Calculated properties

amorphous SiO$_{2}$ surface with an OH density of 4.1 nm⁻², reaction O-H* + HfCp(NMe2)3 → O-Hf(C5H5)(NMe2)2* + HNMe2 (HfCp(NMe2)3 = (cyclopentadienyl)tris(dimethylamido)hafnium) at a full inhibitor layer of 1,2,4-triazole (bound by triazole + OH* → C2H2N3* + H2O; 3.4 per nm²), less one molecule per cell,, 1.45 nm² cell, gas at 10 Pa by transition-state theory on ωB97M-V//r2SCAN+rVV10 (remark: not checked against measurements; one patch of a glass that a learned potential made; the slab has a lower form; with estimated vibrations) → Arrhenius activation energy for desorption of the gaseous product at 250 °C 0.84 eV, log10 k$_{des}$ (k$_{des}$ in s⁻¹) for the gaseous product at 250 °C 11.0
NH$_{2}$/NH-terminated amorphous Si$_{3}$N$_{4}$ (4.3 NH$_{2}$/nm², 4.3 NH/nm²), reaction N-H* + MoCl5 → N-MoCl4* + HCl at a full inhibitor layer of 2,2,6,6-tetramethyl-3,5-heptanedione (enol) (bound by Hthd + NH2* → C11H19O2* + NH3; 1.7 per nm²), less one molecule per cell,, 1.16 nm² cell, gas at 10 Pa by transition-state theory on rev-vdW-DF2//r2SCAN+rVV10 (remark: not checked against measurements; its edge-sharing tetrahedra may be unusually reactive; one patch of a glass that a learned potential made; the reference layer relaxed to a lower form; the slab has a lower form; with estimated vibrations) → Arrhenius activation energy for desorption of the gaseous product at 400 °C 0.78 eV, log10 k$_{des}$ (k$_{des}$ in s⁻¹) for the gaseous product at 400 °C 10.2
amorphous Al$_{2}$O$_{3}$ surface with an OH density of 7.2 nm⁻², reaction O-H* + Mo(MeCp)(CO)2(NO) → O-Mo(CO)2(NO)* + MeCpH (Mo(MeCp)(CO)2(NO) = dicarbonyl(methylcyclopentadienyl)(nitrosyl)molybdenum), 1.11 nm² cell, gas at 10 Pa by transition-state theory on HSE06-D3(BJ)//r2SCAN+rVV10 (remark: not checked against measurements; one patch of a glass that a learned potential made; the slab has a lower form; with estimated vibrations) → Arrhenius activation energy for desorption of the gaseous product at 250 °C 0.79 eV, log10 k$_{des}$ (k$_{des}$ in s⁻¹) for the gaseous product at 250 °C 10.1
clean molybdenum (110) surface, reaction C2H5O* + H2O → EtOH + OH* at a full inhibitor layer of ethanol (bound by EtOH → C2H5O* + ½ H2; 5.9 per nm²), 1.54 nm² cell, gas at 10 Pa by transition-state theory on r2SCAN+rVV10 (remark: this method missed its lab check on layers' densities and losses; the reference surface relaxed to a lower form) → Arrhenius activation energy for desorption of the gaseous product at 250 °C 0.86 eV, lg(A/s⁻¹), desorption of the gaseous product, T = 250 °C 17.8, log10 k$_{des}$ (k$_{des}$ in s⁻¹) for the gaseous product at 250 °C 9.5
amorphous HfO$_{2}$ surface with an OH density of 6.7 nm⁻², reaction O-H* + Hf(MeCp)2Me2 → O-Hf(MeCp)2Me* + CH4 (Hf(MeCp)2Me2 = dimethylbis(methylcyclopentadienyl)hafnium) at a full inhibitor layer of acetic acid (bound by AcOH + OH* → C2H3O2* + H2O; 6.7 per nm²), less one molecule per cell,, 1.19 nm² cell, gas at 10 Pa by transition-state theory on HSE06-D3(BJ)//r2SCAN+rVV10 (remark: not checked against measurements; a surface atom is drawn up, over an unknown barrier; one patch of a glass that a learned potential made; with estimated vibrations) → Arrhenius activation energy for desorption of the gaseous product at 250 °C 0.01 eV, log10 k$_{des}$ (k$_{des}$ in s⁻¹) for the gaseous product at 250 °C 12.8